Simulation summary

Within HSE06 on r²SCAN+rVV10 geometries, planar-constrained hexagonal h-GaN doped with Si on 6.25% of cation sites and charge-balanced by 2.08% cation vacancies (fully relaxed, single Ga44Si3N48 SQS) (remark: not checked against measurements) is found to have an energy relative to the wurtzite phase of 460.3 meV per formula unit.
Within DLPNO-CCSD(T)/CBS//B3LYP-D4 plus ωB97M-V/SMD solvation with no outer waters and a literature proton hydration energy, the ionization of aqueous C3H7NO2 to C3H6NO2⁻ and H⁺ (ligand, in any protonation state: L-alaninate) (remark: the same calculation in ωB97M-V/SMD missed its lab check; the method's mean absolute error on like measurements is 3.2 log units) is found to have a pKa value at 25 °C of 11.6.
MoO2Cl2* → MoOCl2* + O* on Mo(111) was studied in RPBE//rev-vdW-DF2 (remark: this method puts whole depositions too far uphill), where its energy of reaction with all species adsorbed separately equals -0.22 eV.
Within r²SCAN+rVV10//rev-vdW-DF2, the reaction RhH(PF3)* → RhH* + PF3* on Al/Rh-terminated RhAl(110) (remark: the same calculation in rev-vdW-DF2 missed its lab check; the barrier may be too low, as DFT didn't follow the whole path; an earlier saddle may be higher) is found to have an activation barrier relative to the adsorbed reactant of 0.98 eV.
Within ωB97M-V//ωB97X-D3(BJ), the gas-phase protolysis WOCl4 + HCOOH → WO(HCOO)Cl3 + HCl (remark: this method missed its lab check on activation energies; the saddle lies below the separated products) is found to have an activation enthalpy ΔH‡ at 298 K for the singlet pathway from isolated reactants of -12.8 kJ/mol.
A surface N atom (bonded to 3 Ti, and to Hf of the adsorbate; level with the adsorbate-free surface's top heavy atom) beside the adsorbed product of the step N-H* + HfCl4 → N-HfCl3* + HCl on (111) surface of TiN with a full NH overlayer where the next nitrogen layer would lie (surface coverage 1.08 nm⁻²) was studied in r²SCAN+rVV10 (remark: an idealized termination; the product may have lower forms), where its shortest N-Ti bond distance equals 1.98 angstrom, its length of the longest nitrogen–titanium bond equals 2.03 angstrom and its length of the N-Hf bond to the adsorbed species equals 2.11 angstrom.
The etch step (*O)2SiF2 + H2O(g) → (*O)SiF2(OH) + *OH (H2O breaking the Si-O back bond) on α-quartz SiO2(0001) with 9.7 geminal silanols per nm² (1.44 nm² cell) was studied in rev-vdW-DF2//r²SCAN+rVV10 (remark: r2SCAN+rVV10 missed its lab check on barriers), where its ΔE‡ relative to the adsorbed state equals 1.37 eV, its apparent activation barrier relative to the separated reactants equals 0.71 eV and its transition-state energy relative to the final state, ETS − EFS equals 0.97 eV.
Within rev-vdW-DF2, the surface reaction of acac ligands with adsorbed HCOOH to adsorbed Hacac and HCOO on Ir(211) (Hacac: acetylacetone (enol), acac: acetylacetonate) (remark: the saddle is mainly another motion than the bond's breaking) is found to have a stretched O-H bond length in the TS geometry (bond breaking) of 1.62 angstrom, an O···H distance in the TS geometry (bond making) of 1.01 angstrom, a TS imaginary mode frequency with a frozen slab (absolute value) of 59 cm^-1, a total net Bader charge of the adsorbed species in the TS geometry of -0.68 e and a zero-point vibrational energy correction to the forward reaction barrier of 0.01 eV.
Interstitial W in alpha-Al2O3 (R-3c) (charge +1, spin 1/2, about Ci symmetry, nucleus: Al with 6 O at 1.83 to 1.98 Å, 3.68 Å from the atom with the most spin, mean of 2 alike) was studied in DD-PBE0 on HSE06 geometries (remark: the sign means little, as η is near 1), where its ²⁷Al quadrupolar coupling constant equals -3.03 MHz.
Within r²SCAN+rVV10, V_Al at a (11-20) 180° domain wall in wurtzite AlN (armchair inversion domain boundary, supercell charge -3, wall cross-section 107 Å² per defect, wall advancing without bending) (remark: not checked against measurements) is found to have a pristine-wall migration barrier for the same area of wall of 2.042 eV.
The point defect Se_C in 3C-CSi (F-43m) (net charge +2 e) was studied in HSE06 (partly with r²SCAN force constants) + T-matrix (remark: not checked against measurements; the defect's scattering is probably a little low; a weak resonance can come from the cell's size), where its phonon-scattering resonance frequency f_res equals 5.3 THz.
Within HSE06, amorphous gallium zinc oxide (1:2 Ga:Zn) with one O replaced by F (on a host O site, original nearest neighbours Ga (1.83 Å), Ga (1.85 Å) and Zn (1.99 Å)) (remark: a learned potential made the glass; not checked against measurements; one site in one model) is found to have a transition level (+1/-1) below Ec of -0.46 eV.
The W solute–vacancy exchange jump into a neighboring Cu site of Cu (Fm-3m) (jump vector (0, 0.5, 0.5) in fractional coordinates, jump length 2.53 Å) was studied in PBEsol (remark: not checked against measurements), where its forward hop barrier equals 0.85 eV.
Ir(cyclo[CCHCHCHCH])(C2H4)2 adsorbed on Si-terminated IrSi(011) (axes b < a < c) was studied in RPBE//rev-vdW-DF2 (remark: the same calculation in rev-vdW-DF2 missed its lab check), where its formation energy referenced to solid Ir and gas-phase CH4 and H2 equals 11.34 eV.
Within PBE0-D3(BJ) on r²SCAN+rVV10 geometries, the reaction Si-CH3 + H2 → Si-H + CH4 of one molecule with one Si-CH3 bond in porous organosilicate glass (SiCOH) with two methyl groups to three Si (modelled as Si27C18O45H54) (at one 1.83 Å bond picked as typical, with the attacked Si bonded to 3 O and 1 C, and the leaving C to 3 H and 1 Si at angles of 110°, 110° and 112° to the bond) (remark: the glass is a bond-switching model) is found to have a computed band gap Eg at Γ of the pristine host (no molecule present) of 7.82 eV, a computed Eg(Γ) of the cell in the reactant complex of 7.86 eV, a computed supercell bandgap at the Γ point in the transition state of 6.41 eV and a computed cell bandgap at the Γ point after the reaction of 7.87 eV.
Within CCSD(T)//ωB97X-D3(BJ), the gas-phase ion-pair formation e⁻ + Rh(allyl)2 → Rh(allyl)⁺ + allyl⁻ + e⁻ (remark: not checked against measurements) is found to have a thermochemical threshold at 0 K of 9.21 eV.
An ordered monolayer of the alcohol C12H26O (R-OH → RO* + H*, R = dodecyl, H* on a surface anion) on HfO2(001) (monoclinic, clean surface) (molecules packed at 2.53 per nm², 2 to a cell) was studied in optB88-vdW on rev-vdW-DF2 geometries (remark: this kind of calculation missed its lab check; such changes were mostly too negative; includes a rearrangement of the surface), where its ΔWF upon coating (vacuum-level offset, band bending not included) equals -0.97 eV.
Ag in solid solution in NiSi (Pnma) (chemical potentials bounded by the elemental phases or spontaneous vacancy formation, competing compounds not considered) was studied in r2SCAN (remark: not checked against measurements), where its activation energy for interstitial diffusion at equilibrium under Ni-rich conditions, referenced to the most stable site equals 4.20 eV and its activation energy for interstitial diffusion at equilibrium under Si-rich conditions, referenced to the most stable site equals 3.40 eV.
Within r²SCAN+rVV10, the point defect Ti_i in InP is found to have a shortest Ti–P separation, defect charge +3 of 2.45 angstrom, a shortest Ti–P separation, defect charge +2 of 2.46 angstrom and a shortest Ti–In separation, defect charge +1 of 2.76 angstrom.
the gas-phase reaction SiMe2(OMe)2 + H2O → SiMe(OH)(OMe)2 + CH4 was studied in ωB97M-V//PBE0-D3(BJ) in PySCF, where its ΔrH(298 K) equals -112.2 kJ/mol.
A surface O atom (bonded to 3 Zn, and to N of the adsorbate; 1.7 Å below the adsorbate-free surface's top heavy atom) beside reacted NF3 (split into NO (with O from the slab, on O), F (on In and Zn) and 2 × F (on Ga)) on bare non-crystalline InGaZnO4 (surface coverage 0.86 nm⁻²) was studied in PBEsol ΔSCF on r²SCAN+rVV10 geometries (remark: its lab check passed, but had no case like this; one small patch, and a learned potential made the glass; other products may be lower; less sure, as electrons probably drifted into a level that the hole pulls down), where its EB(O 1s) (adsorbate-free surface E_vac = 0, calibrated to one experimental line) equals 537.73 eV and its O 1s core-level shift with respect to the substrate line equals 1.65 eV.
Within r²SCAN+rVV10, WF6 on hydroxylated wurtzite-phase ZnO(0001) carrying 5.6 μ-OH groups per nm² (adsorbed without dissociation, 0.92/nm²) (remark: not checked against measurements; the slab has an unscreened polarization field; a bond of the surface opens) is found to have an E_ads (negative for stable adsorption) of -3.14 eV.
Within PBEsol, wurtzite AlN with Be on 18.8% of the cation sites and compensating vacancies on 6.25% of the N sites (fully relaxed, single Al39Be9N45 SQS) is found to have a longitudinal bulk acoustic wave velocity along the c axis, open circuit of 10.40 km/s.
Within PBEsol (partly with r²SCAN force constants) + T-matrix and Boltzmann transport, Zn on Be's site in wurtzite BeO (P63mc) (neutral, 1e20 defects/cm³, 300 K, relaxation-time approximation) (remark: the same calculation in r2SCAN missed its lab check) is found to have a phonon frequency at 50% cumulative lattice thermal conductivity of 10 THz and a phonon MFP at 50% thermal conductivity accumulation of 45 nm.